Compound	Symmetry	Theory	Atomic volume [A^3/atom]
indium gallium zinc oxide InGaZnO4	R3m	DFT-r2SCAN	11.7